PBE run on W3MoGeSi7 (I4mm), neutral Si vacancy (next to 1 Ge, 4 Si and 5 W), 24-atom cell, from the pure elements finished: defect formation energy = 2.48 eV
LDA run on Nb2W2Mo (I4/mmm), neutral W-on-Mo antisite, 25-atom cell, from the pure elements finished: defect formation energy = 0.16 eV
SevenNet-0 (machine-learned potential) run on cubic RbCdF3 (Pm-3m), neutral F vacancy, 40-atom cell, from the pure elements finished: defect formation energy = 3.25 eV
PBE run on Ge7Si3 (R3m), neutral Ge vacancy (site 5 of 7), 40-atom cell, Ge-rich (remark: doubtful) finished: defect formation energy = 2.16 eV